PBE predicts that Na2WO4 (C2/c) has a calculated bandgap energy of 3.46 eV.

HSE06 predicts that ZnAl₂S₄ (I-4) has a calculated bandgap energy of 4.27 eV. Experiment gives ZnAl2S4 (layered hexagonal) a band gap of 4.36 eV.

HSE06 predicts that Tl2PbO2 (Pnma) has a calculated bandgap energy of 0.86 eV.

HSEsol gives alpha-Mg₃Bi₂ (P-3m1) a calculated bandgap energy of 0.23 eV. As measured, Mg3Bi2 (amorphous) has an optical gap of 0.42 eV (film, annealed at 200 K, 40.4 at.% Bi, optical absorption).

HSE06 predicts that RbAlGe2O6 (P-31m) has a calculated bandgap energy of 5.98 eV.

r2SCAN+U predicts that MnWO₄ (Cc) has a calculated bandgap energy of 1.84 eV.

HSE06 gives Cu2Si2PN5 (Cmc21) a calculated bandgap energy of 3.47 eV.

HSE06 predicts that Sr₂PtH₆ (I4/mmm) has a calculated bandgap energy of 1.87 eV.